r2SCAN+rVV10 shifted to the HSE06 gap gives FeC$_4$PH$_{12}$Br$_4$ [No. 216] a direct-transition absorption onset at α = 10 × 10⁴ cm⁻¹ of 3.64 eV, a 589 nm absorption coefficient due to k-conserving transitions of 0.00 per μm and an ideal solar cell efficiency for a 0.5 μm thick absorber with direct absorption only of 2.1 %.
r2SCAN shifted to the HSE06 gap gives normal spinel Mg$_2$SnO$_4$ a direct-transition absorption onset at α = 10 × 10⁴ cm⁻¹ of 4.39 eV, a 589 nm absorption coefficient due to k-conserving transitions of 0.00 per μm and an ideal solar cell efficiency for a 0.5 μm thick absorber with direct absorption only of 0.3 %.
r2SCAN+rVV10 shifted to the HSE06 gap gives Cs$_2$KSmCl$_6$ [No. 225] a direct-transition absorption onset at α = 10 × 10⁴ cm⁻¹ of 6.83 eV, a 589 nm absorption coefficient due to k-conserving transitions of 0.00 per μm and an ideal solar cell efficiency for a 0.5 μm thick absorber with direct absorption only of 0.0 %.
r2SCAN shifted to the HSE06 gap predicts that PuLa2N4 [Pbam, #55] has a direct-transition absorption onset at α = 10 × 10⁴ cm⁻¹ of 1.72 eV and an ideal solar cell efficiency for a 0.5 μm thick absorber with direct absorption only of 28.3 %.
r2SCAN+rVV10 shifted to the HSE06 gap gives Cs$_4$PtP$_2$ [No. 166] a direct-transition absorption onset at α = 10 × 10⁴ cm⁻¹ of 1.37 eV and an ideal solar cell efficiency for a 0.5 μm thick absorber with direct absorption only of 22.6 %.
r2SCAN shifted to the HSE06 gap predicts that K$_6$O(AsO$_4$)Cl [No. 216] has a direct-transition absorption onset at α = 10 × 10⁴ cm⁻¹ of 4.38 eV, a 589 nm absorption coefficient due to k-conserving transitions of 0.00 per μm and an ideal solar cell efficiency for a 0.5 μm thick absorber with direct absorption only of 3.1 %.
r2SCAN shifted to the HSE06 gap predicts that Rb3BiO3 [P213] has a direct-transition absorption onset at α = 10 × 10⁴ cm⁻¹ of 4.37 eV, a 589 nm absorption coefficient due to k-conserving transitions of 0.00 per μm and an ideal solar cell efficiency for a 0.5 μm thick absorber with direct absorption only of 0.0 %.
r2SCAN+U shifted to the HSE06 gap gives Na$_6$NiCl$_8$ [No. 225] a direct-transition absorption onset at α = 10 × 10⁴ cm⁻¹ of 5.19 eV, a 589 nm absorption coefficient due to k-conserving transitions of 0.00 per μm and an ideal solar cell efficiency for a 0.5 μm thick absorber with direct absorption only of 0.0 %.
r2SCAN shifted to the HSE06 gap predicts that GaTaF$_6$ [No. 225] has a direct-transition absorption onset at α = 10 × 10⁴ cm⁻¹ of 6.90 eV, a 589 nm absorption coefficient due to k-conserving transitions of 0.00 per μm and an ideal solar cell efficiency for a 0.5 μm thick absorber with direct absorption only of 0.0 %.
r2SCAN+U shifted to the HSE06 gap predicts that langbeinite-type K$_2$Mn$_2$(SO$_4$)$_3$ has a direct-transition absorption onset at α = 10 × 10⁴ cm⁻¹ of 7.68 eV, a 589 nm absorption coefficient due to k-conserving transitions of 0.00 per μm and an ideal solar cell efficiency for a 0.5 μm thick absorber with direct absorption only of 0.0 %.
r2SCAN shifted to the HSE06 gap gives Na$_4$BrCl$_3$ [No. 221] a direct-transition absorption onset at α = 10 × 10⁴ cm⁻¹ of 6.87 eV, a 589 nm absorption coefficient due to k-conserving transitions of 0.00 per μm and an ideal solar cell efficiency for a 0.5 μm thick absorber with direct absorption only of 0.0 %.
r2SCAN shifted to the HSE06 gap predicts that Be$_4$B$_6$O$_{12}$S [No. 217] has a direct-transition absorption onset at α = 10 × 10⁴ cm⁻¹ of 9.19 eV, a 589 nm absorption coefficient due to k-conserving transitions of 0.00 per μm and an ideal solar cell efficiency for a 0.5 μm thick absorber with direct absorption only of 0.0 %.
r2SCAN+rVV10 shifted to the HSE06 gap predicts that CsCl-type KI has a direct-transition absorption onset at α = 10 × 10⁴ cm⁻¹ of 5.57 eV, a 589 nm absorption coefficient due to k-conserving transitions of 0.00 per μm and an ideal solar cell efficiency for a 0.5 μm thick absorber with direct absorption only of 0.0 %.
r2SCAN+U shifted to the HSE06 gap predicts that K$_2$Ni$_2$(SO$_4$)$_3$ [No. 198] has a direct-transition absorption onset at α = 10 × 10⁴ cm⁻¹ of 6.10 eV, a 589 nm absorption coefficient due to k-conserving transitions of 0.00 per μm and an ideal solar cell efficiency for a 0.5 μm thick absorber with direct absorption only of 0.0 %.
r2SCAN+U shifted to the HSE06 gap predicts that Cu$_2$FeF$_6$ [No. 14] has a direct-transition absorption onset at α = 10 × 10⁴ cm⁻¹ of 1.50 eV and an ideal solar cell efficiency for a 0.5 μm thick absorber with direct absorption only of 27.6 %.
r2SCAN+U shifted to the HSE06 gap predicts that Rb$_2$GaCrF$_6$ [No. 225] has a direct-transition absorption onset at α = 10 × 10⁴ cm⁻¹ of 4.56 eV, a 589 nm absorption coefficient due to k-conserving transitions of 0.00 per μm and an ideal solar cell efficiency for a 0.5 μm thick absorber with direct absorption only of 0.0 %.
r2SCAN shifted to the HSE06 gap predicts that rock-salt LiCl [No. 225] has a direct-transition absorption onset at α = 10 × 10⁴ cm⁻¹ of 8.30 eV, a 589 nm absorption coefficient due to k-conserving transitions of 0.00 per μm and an ideal solar cell efficiency for a 0.5 μm thick absorber with direct absorption only of 0.0 %.
r2SCAN shifted to the HSE06 gap predicts that Y3Bi5O12 [I-43m] has a direct-transition absorption onset at α = 10 × 10⁴ cm⁻¹ of 3.98 eV, a 589 nm absorption coefficient due to k-conserving transitions of 0.00 per μm and an ideal solar cell efficiency for a 0.5 μm thick absorber with direct absorption only of 0.1 %.
r2SCAN+rVV10 shifted to the HSE06 gap predicts that B1 KBr has a direct-transition absorption onset at α = 10 × 10⁴ cm⁻¹ of 6.42 eV, a 589 nm absorption coefficient due to k-conserving transitions of 0.00 per μm and an ideal solar cell efficiency for a 0.5 μm thick absorber with direct absorption only of 0.0 %.
r2SCAN+U shifted to the HSE06 gap gives Eu$_2$GdUO$_6$ [No. 225] a direct-transition absorption onset at α = 10 × 10⁴ cm⁻¹ of 3.75 eV, a 589 nm absorption coefficient due to k-conserving transitions of 0.00 per μm and an ideal solar cell efficiency for a 0.5 μm thick absorber with direct absorption only of 1.0 %.
r2SCAN shifted to the HSE06 gap+SOC predicts that Bi$_3$Al$_5$O$_{12}$ [No. 230] has a direct-transition absorption onset at α = 10 × 10⁴ cm⁻¹ of 4.16 eV, a 589 nm absorption coefficient due to k-conserving transitions of 0.00 per μm and an ideal solar cell efficiency for a 0.5 μm thick absorber with direct absorption only of 0.0 %.
r2SCAN shifted to the HSE06 gap gives elpasolite Rb$_2$NaErF$_6$ a direct-transition absorption onset at α = 10 × 10⁴ cm⁻¹ of 9.87 eV, a 589 nm absorption coefficient due to k-conserving transitions of 0.00 per μm and an ideal solar cell efficiency for a 0.5 μm thick absorber with direct absorption only of 0.0 %.
r2SCAN shifted to the HSE06 gap predicts that Ca$_2$IrO$_4$ [No. 61] has a direct-transition absorption onset at α = 10 × 10⁴ cm⁻¹ of 1.48 eV and an ideal solar cell efficiency for a 0.5 μm thick absorber with direct absorption only of 30.1 %.
r2SCAN shifted to the HSE06 gap gives Tb2Sn2O7 [Fd-3m] a direct-transition absorption onset at α = 10 × 10⁴ cm⁻¹ of 5.76 eV, a 589 nm absorption coefficient due to k-conserving transitions of 0.00 per μm and an ideal solar cell efficiency for a 0.5 μm thick absorber with direct absorption only of 0.0 %.
r2SCAN shifted to the HSE06 gap gives bixbyite Al$_2$O$_3$ a direct-transition absorption onset at α = 10 × 10⁴ cm⁻¹ of 8.10 eV, a 589 nm absorption coefficient due to k-conserving transitions of 0.00 per μm and an ideal solar cell efficiency for a 0.5 μm thick absorber with direct absorption only of 0.0 %.
r2SCAN+rVV10 shifted to the HSE06 gap predicts that Fr$_2$KLuCl$_6$ [No. 225] has a direct-transition absorption onset at α = 10 × 10⁴ cm⁻¹ of 6.93 eV, a 589 nm absorption coefficient due to k-conserving transitions of 0.00 per μm and an ideal solar cell efficiency for a 0.5 μm thick absorber with direct absorption only of 0.0 %.
r2SCAN shifted to the HSE06 gap gives RbMgBO$_3$ [No. 198] a direct-transition absorption onset at α = 10 × 10⁴ cm⁻¹ of 7.71 eV, a 589 nm absorption coefficient due to k-conserving transitions of 0.00 per μm and an ideal solar cell efficiency for a 0.5 μm thick absorber with direct absorption only of 0.0 %.
r2SCAN shifted to the HSE06 gap predicts that Tl$_2$PaSbO$_6$ [No. 225] has a direct-transition absorption onset at α = 10 × 10⁴ cm⁻¹ of 3.70 eV, a 589 nm absorption coefficient due to k-conserving transitions of 0.00 per μm and an ideal solar cell efficiency for a 0.5 μm thick absorber with direct absorption only of 1.9 %.
r2SCAN+rVV10 shifted to the HSE06 gap predicts that Rb$_2$NaPBr$_6$ [No. 225] has a direct-transition absorption onset at α = 10 × 10⁴ cm⁻¹ of 3.17 eV, a 589 nm absorption coefficient due to k-conserving transitions of 0.00 per μm and an ideal solar cell efficiency for a 0.5 μm thick absorber with direct absorption only of 3.5 %.
r2SCAN shifted to the HSE06 gap gives GaAgTl2F6 [Fm-3m, #225] a direct-transition absorption onset at α = 10 × 10⁴ cm⁻¹ of 6.01 eV, a 589 nm absorption coefficient due to k-conserving transitions of 0.00 per μm and an ideal solar cell efficiency for a 0.5 μm thick absorber with direct absorption only of 0.0 %.
r2SCAN+U+rVV10 shifted to the HSE06 gap predicts that Cs$_2$BaMnBr$_6$ [No. 225] has a direct-transition absorption onset at α = 10 × 10⁴ cm⁻¹ of 5.69 eV, a 589 nm absorption coefficient due to k-conserving transitions of 0.00 per μm and an ideal solar cell efficiency for a 0.5 μm thick absorber with direct absorption only of 0.0 %.
r2SCAN shifted to the HSE06 gap predicts that BiKFr2F6 [Fm-3m, #225] has a direct-transition absorption onset at α = 10 × 10⁴ cm⁻¹ of 6.43 eV, a 589 nm absorption coefficient due to k-conserving transitions of 0.00 per μm and an ideal solar cell efficiency for a 0.5 μm thick absorber with direct absorption only of 0.0 %.